{"formula": "trigonal Nb2C (niobium carbide)", "sg": "P-3m1", "case": "(0001) face", "xc": "r2SCAN", "work function [eV]": 4.6}
{"formula": "hexagonal SrTaSe3 (strontium tantalum selenide)", "sg": "P6_3/mmc", "case": "(10-10) face", "xc": "r2SCAN+rVV10", "work function [eV]": 3.6}
{"formula": "tetragonal intermetallic Mn3Co4Ga(100) surface", "sg": "I4/mmm", "xc": "r2SCAN", "work function [eV]": 4.5}
{"formula": "monoclinic Hf3TiN (hafnium titanium nitride)", "sg": "C2/m", "case": "(11-1) face", "xc": "r2SCAN", "work function [eV]": 4.3}
{"formula": "tetragonal LaCoSb2 (lanthanum cobalt antimonide)", "sg": "P4/nmm", "case": "(100) face", "xc": "r2SCAN", "work function [eV]": 3.7}
{"formula": "B27-TiB(001) surface", "xc": "r2SCAN", "work function [eV]": 3.5}
{"formula": "tetragonal intermetallic MnGaAl2(110) surface", "sg": "I4/mmm", "xc": "r2SCAN", "work function [eV]": 4.1}
{"formula": "monoclinic AlZr6N3 (aluminum zirconium nitride)", "sg": "P2_1/m", "case": "(100) face", "xc": "r2SCAN", "work function [eV]": 3.8}